Calculated properties

[r²SCAN+rVV10] Ti2Au3Cd2 in I4/mmm: highest plasma frequency of any direction = 5.19 eV, difference between the highest and the lowest plasma frequency = 2.00 eV
[r²SCAN's bands fitted to HSE06's (with spin-orbit coupling)] InSi2SCl in P3m1, temperature: 300, bands: hse06, carriers: electrons, doping: 19: band gap of the bands used, in HSE06 with spin-orbit coupling = 2.21 eV
[r2SCAN] Ca2GeSi in Amm2: spin polarisation of the current, negative for the minority spin = 0.0 %, ratio of the highest to the middle plasma frequency = 1.2
[HSE06] Hg3SiS2F6 in P-3m1: computed band gap = 4.47 eV